Computed values

Compound, Case, Method, Remark, Result
"InGaZnO4 (amorphous, low density, 5.24 g/cm³)", "O atom (bonded to 1 In and 2 Zn at 1.90 to 2.05 Å), undefected host, quenched structure no. 7", HSE06 on r2SCAN geometries, such values missed their lab check; a learned potential made the glass, oxygen-17 quadrupolar coupling C_Q 5.56 MHz
non-crystalline Ga2O3, "O atom (bonded to 3 Ga; 3.18 Å from the defect) at interstitial H (charge +1; as a hydroxyl; nearest metals Ga at 2.4 Å, Ga at 2.5 Å, Ga at 2.8 Å, Ga at 3.3 Å and Ga at 3.3 Å)", LAK on r2SCAN geometries, such values missed their lab check; a learned potential made the glass; includes a lasting rearrangement of the glass, oxygen-17 quadrupolar coupling C_Q 5.16 MHz
non-crystalline In–Ga–Zn oxide with [In]:[Ga]:[Zn] = 1:1:2, "O atom (bonded to 3 Ga; 2.86 Å from the defect) at an O vacancy (charge +2; the missing O was bonded to 1 In and 2 Ga; nearest metals In at 2.2 Å, Ga at 3.0 Å, Ga at 3.0 Å, Zn at 3.1 Å and Ga at 3.4 Å)", LAK on r2SCAN geometries, such values missed their lab check; a learned potential made the glass, oxygen-17 quadrupolar coupling C_Q 5.05 MHz
amorphous In-Ga-O with In:Ga = 1:1, "O atom (bonded to 3 In and 1 Ga at 2.03 to 2.29 Å), undefected host, quenched structure no. 1", HSE06 on r2SCAN geometries, such values missed their lab check; a learned potential made the glass, oxygen-17 quadrupolar coupling C_Q -1.82 MHz
non-crystalline In–Ga–Zn oxide with [In]:[Ga]:[Zn] = 1:3:2, "O atom (bonded to 3 Ga and 1 Zn at 1.88 to 2.13 Å), undefected host, quenched structure no. 4", LAK on r2SCAN geometries, such values missed their lab check; a learned potential made the glass, oxygen-17 quadrupolar coupling C_Q 3.42 MHz
amorphous In-Zn-O with In:Zn = 2:1, "O atom (bonded to 2 In and 2 Zn; 3.16 Å from the defect) at an O vacancy (charge +2; the missing O was bonded to 1 In and 3 Zn; nearest metals Zn at 2.0 Å, Zn at 2.0 Å, Zn at 2.3 Å, In at 2.7 Å and In at 3.3 Å)", HSE06 on r2SCAN geometries, such values missed their lab check; a learned potential made the glass, oxygen-17 quadrupolar coupling C_Q 0.93 MHz
non-crystalline In–Ga–Zn oxide with [In]:[Ga]:[Zn] = 4:1:1, "O atom (bonded to 2 In, 1 Ga and 1 Zn at 1.95 to 2.22 Å), undefected host, quenched structure no. 4", HSE06 on r2SCAN geometries, "such values missed their lab check; a learned potential made the glass; the sign means little, as η is near 1", oxygen-17 quadrupolar coupling C_Q 1.56 MHz
non-crystalline In–Ga–Zn oxide with [In]:[Ga]:[Zn] = 5:1:6, "O atom (bonded to 2 In, 1 Ga and 1 Zn; 3.62 Å from the defect) at interstitial H (charge +1; as a hydroxyl; nearest metals Zn at 2.5 Å, Zn at 2.6 Å, In at 2.6 Å, In at 2.6 Å and In at 2.8 Å)", r²SCAN, "such values missed their lab check; a learned potential made the glass; the sign means little, as η is near 1", oxygen-17 quadrupolar coupling C_Q -2.30 MHz; η (EFG) 0.91
non-crystalline In–Ga–Zn oxide with [In]:[Ga]:[Zn] = 1:1:4, "O atom (bonded to 1 Ga and 2 Zn at 1.81 to 2.02 Å), undefected host, quenched structure no. 2", LAK on r2SCAN geometries, such values missed their lab check; a learned potential made the glass, oxygen-17 quadrupolar coupling C_Q -4.05 MHz
amorphous Ga-Zn-O with Ga:Zn = 1:2, "O atom (bonded to 2 Ga and 1 Zn; to 3 Ga without the defect; 3.82 Å from the defect) at interstitial H (charge -1; as a hydroxyl; nearest metals Ga at 2.3 Å, Zn at 2.4 Å, Ga at 2.7 Å, Ga at 2.8 Å and Zn at 2.9 Å)", HSE06 on r2SCAN geometries, "such values missed their lab check; a learned potential made the glass; metals trap two of the electrons, and in HSE06 such forms are almost never as stable as charge +1", oxygen-17 quadrupolar coupling C_Q 6.39 MHz
non-crystalline In–Ga–Zn oxide with [In]:[Ga]:[Zn] = 4:2:3, "O atom (bonded to 1 In, 1 Ga and 1 Zn at 1.86 to 2.16 Å), undefected host, quenched structure no. 3", LAK on r2SCAN geometries, such values missed their lab check; a learned potential made the glass, oxygen-17 quadrupolar coupling C_Q 4.31 MHz
amorphous In-Ga-Zn oxide (In:Ga:Zn = 1:4:1), "O atom (bonded to 1 In and 2 Ga; 2.65 Å from the defect) at an O vacancy holding two H (charge +2; as one H on metal and a hydroxyl; the missing O was bonded to 3 Ga; nearest metals Ga at 1.8 Å, Ga at 2.4 Å, Ga at 2.8 Å, Ga at 2.9 Å and Ga at 3.1 Å)", r²SCAN, such values missed their lab check; a learned potential made the glass, oxygen-17 quadrupolar coupling C_Q 5.33 MHz; η (EFG) 0.13
non-crystalline In–Ga–Zn oxide with [In]:[Ga]:[Zn] = 2:1:2, "O atom (bonded to 4 In at 2.20 to 2.36 Å), undefected host, quenched structure no. 3", r²SCAN, such values missed their lab check; a learned potential made the glass, oxygen-17 quadrupolar coupling C_Q -2.45 MHz; η (EFG) 0.45
amorphous In-Ga-Zn oxide (In:Ga:Zn = 2:1:1), "O atom (bonded to 3 In; 3.77 Å from the defect) at interstitial H (charge +1; as a hydroxyl; nearest metals In at 2.7 Å, In at 2.7 Å, In at 2.8 Å, In at 3.2 Å and Ga at 3.4 Å)", r²SCAN, such values missed their lab check; a learned potential made the glass, oxygen-17 quadrupolar coupling C_Q 5.42 MHz; η (EFG) 0.43
amorphous In-Ga-O with In:Ga = 1:2, "O atom (bonded to 3 Ga at 1.83 to 1.95 Å), undefected host, quenched structure no. 1", HSE06 on r2SCAN geometries, such values missed their lab check; a learned potential made the glass, oxygen-17 quadrupolar coupling C_Q 4.50 MHz
amorphous In-Zn-O with In:Zn = 1:1, "O atom (bonded to 3 In and 1 Zn at 2.08 to 2.25 Å), undefected host, quenched structure no. 2", HSE06 on r2SCAN geometries, such values missed their lab check; a learned potential made the glass, oxygen-17 quadrupolar coupling C_Q -3.05 MHz
non-crystalline In–Ga–Zn oxide with [In]:[Ga]:[Zn] = 5:1:3, "O atom (bonded to 2 In and 2 Zn; 2.59 Å from the defect) at interstitial H (charge -1; as H on metal; nearest metals In at 1.8 Å, In at 2.1 Å, Zn at 2.3 Å, In at 3.2 Å and In at 3.3 Å)", LAK on r2SCAN geometries, "such values missed their lab check; a learned potential made the glass; usually not the lowest form at this charge; includes a lasting rearrangement of the glass; the sign means little, as η is near 1", oxygen-17 quadrupolar coupling C_Q 1.14 MHz
non-crystalline In–Ga–Zn oxide with [In]:[Ga]:[Zn] = 10:1:1, "O atom (bonded to 3 In and 1 Zn at 1.98 to 2.39 Å), undefected host, quenched structure no. 1", LAK on r2SCAN geometries, such values missed their lab check; a learned potential made the glass, oxygen-17 quadrupolar coupling C_Q -2.10 MHz
amorphous Ga-Zn oxide (Ga:Zn = 1:5), "O atom (bonded to 1 Ga and 2 Zn at 1.84 to 1.95 Å), defect-free, quenched sample 2", HSE06 on r2SCAN geometries, "such values missed their lab check; a learned potential made the glass; the sign means little, as η is near 1", oxygen-17 quadrupolar coupling C_Q 4.78 MHz
non-crystalline In–Ga–Zn oxide with [In]:[Ga]:[Zn] = 1:3:6, "O atom (bonded to 2 In, 1 Ga and 1 Zn; 3.51 Å from the defect) at an O vacancy (charge +2; the missing O was bonded to 1 Ga and 3 Zn; nearest metals Zn at 2.1 Å, Zn at 2.4 Å, Ga at 2.5 Å, Ga at 2.9 Å and Zn at 3.2 Å)", r²SCAN, such values missed their lab check; a learned potential made the glass; the structure isn't a minimum in HSE06; includes a lasting rearrangement of the glass, oxygen-17 quadrupolar coupling C_Q -2.11 MHz; η (EFG) 0.78
amorphous In-Ga-Zn oxide (In:Ga:Zn = 1:2:1), "O atom (bonded to 2 Ga and 1 Zn; 3.49 Å from the defect) at an O vacancy holding one H (charge -1; as H on metal; the missing O was bonded to 1 Ga and 3 Zn; nearest metals Zn at 1.7 Å, Zn at 1.8 Å, Zn at 2.3 Å, Ga at 2.8 Å and In at 3.5 Å)", r²SCAN, "such values missed their lab check; a learned potential made the glass; metals trap two of the electrons, and in HSE06 such forms are almost never as stable as charge +1", oxygen-17 quadrupolar coupling C_Q 5.41 MHz; η (EFG) 0.69
non-crystalline In–Ga–Zn oxide with [In]:[Ga]:[Zn] = 2:3:1, "O atom (bonded to 2 In, 1 Ga and 1 Zn; 3.47 Å from the defect) at interstitial H (charge +1; as a hydroxyl; nearest metals In at 2.7 Å, In at 2.8 Å, In at 2.9 Å, In at 2.9 Å and In at 3.0 Å)", r²SCAN, such values missed their lab check; a learned potential made the glass, oxygen-17 quadrupolar coupling C_Q -1.41 MHz; η (EFG) 0.61
amorphous In-Zn oxide (In:Zn = 5:1), "O atom (bonded to 3 In and 1 Zn; to 4 In without the defect; 3.13 Å from the defect) at an O vacancy holding one H (charge +1; as H on metal; the missing O was bonded to 4 In; nearest metals In at 2.0 Å, In at 2.2 Å, In at 2.8 Å, In at 3.0 Å and In at 3.6 Å)", LAK on r2SCAN geometries, "such values missed their lab check; a learned potential made the glass; the sign means little, as η is near 1", oxygen-17 quadrupolar coupling C_Q 3.51 MHz
amorphous In-Ga oxide (In:Ga = 3:1), "O atom (bonded to 1 In and 2 Ga at 1.82 to 2.25 Å), defect-free, quenched sample 2", r²SCAN, such values missed their lab check; a learned potential made the glass, oxygen-17 quadrupolar coupling C_Q 5.27 MHz; η (EFG) 0.55
amorphous In-Zn-O with In:Zn = 1:2, "O atom (bonded to 2 In and 2 Zn; 3.52 Å from the defect) at interstitial H (charge -1; as H on metal; nearest metals Zn at 1.7 Å, Zn at 1.8 Å, In at 2.1 Å, Zn at 3.1 Å and Zn at 3.7 Å)", HSE06 on r2SCAN geometries, such values missed their lab check; a learned potential made the glass; usually not the lowest form at this charge, oxygen-17 quadrupolar coupling C_Q -2.79 MHz
non-crystalline In–Ga–Zn oxide with [In]:[Ga]:[Zn] = 3:1:2, "O atom (bonded to 1 In, 1 Ga and 1 Zn; 3.42 Å from the defect) at an O vacancy holding two H (charge +2; as one H on metal and a hydroxyl; the missing O was bonded to 2 In and 1 Ga; nearest metals In at 2.1 Å, In at 2.4 Å, Ga at 2.4 Å, Ga at 3.2 Å and Zn at 3.5 Å)", LAK on r2SCAN geometries, "such values missed their lab check; a learned potential made the glass; the sign means little, as η is near 1", oxygen-17 quadrupolar coupling C_Q -3.21 MHz